{"formula": "ScAuAl", "sg": "F-43m", "xc": "MACE-MPA-0 (machine-learned potential)", "remark": "without LO-TO splitting", "highest zone-center phonon [cm-1]": 214}
{"formula": "Ca6TiO8", "sg": "Fm-3m", "xc": "GGA-PBEsol", "hole mass (harmonic mean over directions) [m_e]": 1.191}
{"formula": "Ca2CuFeO4", "sg": "P4/mmm", "case": "+2.4% biaxial strain in the (001) plane", "xc": "PBE+rVV10L", "volume [Å³/atom]": 12.5}
{"formula": "ZrBeSi", "sg": "P63/mmc", "xc": "r²SCAN", "remark": "without LO-TO splitting", "highest zone-center phonon [cm-1]": 676}
{"formula": "Ru5Si3", "sg": "Pbam", "case": "-1.2% uniaxial strain along [001]", "xc": "LDA", "density of states within about 0.4 eV of the Fermi level [states/eV per atom]": 0.708, "energy relative to the unstrained cell [meV/atom]": 1.913, "uniaxial stress, positive in tension [GPa]": -4.000}
{"formula": "InGa2AlSb4", "sg": "Pmm2", "xc": "r²SCAN", "electron effective mass [m_e]": 0.04}
{"formula": "ordered Na0.25Rb0.75H", "sg": "Pmmm", "case": "+0.5% uniaxial strain along [010]", "xc": "HSE06@PBE", "calculated smallest direct gap [eV]": 3.337}
{"formula": "CoPdCuIn", "sg": "F-43m", "xc": "r²SCAN", "magnetic moment [μB/atom]": 0.46}
{"formula": "SnSe2", "case": "atomically thin sheet", "xc": "LDA", "electron affinity [eV]": 5.56}
{"formula": "NbMoN2", "sg": "P63/mmc", "case": "-1.5% biaxial strain in the (0001) plane", "xc": "GGA-PBE", "density of states within about 0.2 eV of the Fermi level [states/eV per atom]": 0.318, "energy relative to the unstrained cell [meV/atom]": 10.64, "mean in-plane stress, positive in tension [GPa]": -11.08}
{"formula": "Pb2BiTaS6", "sg": "C2/m", "xc": "GGA-PBE", "density [g/cm³]": 6.491, "mean distance to the nearest neighbour [Å]": 2.577, "lattice constant a [Å]": 12.05, "lattice constant b [Å]": 7.105, "lattice constant c [Å]": 7.221, "β of the conventional cell [°]": 124.5}
{"formula": "YAlO3", "sg": "R32", "xc": "GGA-PBE", "electron effective mass [m_e]": 0.51}